DFT results

Within WC, a L10 iron platinum(110) slab (P4/mmm) (film thickness 11.4 Å) is found to have an electron work function of 4.85 eV.
A neutral vacant tellurium site (next to 1 Hf and 2 Zr) in a sheet of HfZrS$_2$Te$_2$ (supercell size: 36 atoms) was studied in DFT-PBEsol (remark: doubtful), where its electron work function equals 4.57 eV.
Within optB88-vdW, an atomically thin sheet of 1T-platinum diselenide (5 monolayers) is found to have an electron work function of 4.99 eV.
Within DFT-PBEsol, a rock-salt zinc oxide(110) slab (Fm$\bar{3}$m) (film thickness 9.1 Å) is found to have an electron work function of 5.21 eV. When ZnO (P63mc) is measured, the work function is 4.6 eV.